Simulation summary

r2SCAN+rVV10 gives adsorption structure of HCOOH on dehydrated a-SiO2 bearing 1.4 free OH nm⁻² and strained, surface-exposed silicon atoms (0.69 intact molecules per nm²) (remark: this method missed its lab check; one small patch, and a learned potential made the glass; the surface is metastable, as it has a lower form; at best metastable, as a reacted form is lower in r2SCAN+rVV10) an adsorption energy (negative if bound) of -1.01 eV.

HSE06 on r2SCAN geometries gives a Zn atom (bonded to 6 O; to 5 O without the defect; 2.98 Å from the defect) at interstitial H (charge -1; as H on metal; nearest metals Ga at 1.6 Å, Ga at 2.2 Å, In at 2.2 Å, Ga at 2.8 Å and Zn at 3.0 Å) in a-InGaZnO4 obtained at a quenching rate of 270 K ps⁻¹ (remark: such values missed their lab check; a learned potential made the glass; usually not the lowest form at this charge) a quadrupole coupling C_Q of ⁶⁷Zn of 24.5 MHz.